DFT results

## Cr₂Hf₂WC₅ in R3̄m, rhombohedral
r²SCAN+rVV10 results
N(E) within ~0.4 eV of EF: 0.304 states/eV per atom
spin polarization P close to the Fermi level: 36.99 %
largest local magnetic moment (spin contribution): 2.260 μ_B

## Mg4LaCu in P-62m
DFT (PBEsol) results
N(E) within ~0.4 eV of EF: 0.654 states/eV per atom

## Ag₅BiTe₆ in C2/m, monoclinic, Teᵢ[0], 36-atom supercell
HISS results
N(E) within ~0.4 eV of EF: 0.412 states/eV per atom

## MoPt6Ni5 in Immm
r2SCAN meta-GGA results
N(E) within ~0.4 eV of EF: 0.949 states/eV per atom
spin polarization P close to the Fermi level: -46.27 %
largest local magnetic moment (spin contribution): 0.884 μ_B